DFT results

monoclinic Cl8 Li1 O4 Sc1 U2 (C2/m, #12)
functional: r2SCAN+rVV10
V/N: 22 Å3/atom

monoclinic As1 Te2 (C2/m, #12)
functional: r2SCAN+rVV10
formation enthalpy: 0.1 eV per atom

monoclinic As8 B48 Ni1 (Cm, #8)
functional: DFT-r2SCAN
V/N: 9 Å3/atom

Ba7Sr6Cd(O2)14 (P-1), (032) surface
functional: DFT-r2SCAN
specific surface energy: 0.4 J/m²

Ca12Ga8Al3Si12AsN36 (P1)
functional: DFT-r2SCAN
V/N: 12 Å3/atom

rhombohedral As1 S3 (R-3c, #167)
functional: r2SCAN+rVV10
net magnetization: 0.0 μ_B/atom

orthorhombic vanadium dioxyfluoride (VO2F) (Pcca, #54)
functional: r2SCAN+rVV10
bulk modulus B0: 60 GPa

Y5Si4 (P21/c)
functional: DFT-r2SCAN
modulus of elasticity in shear: 44 GPa
E-modulus: 111 GPa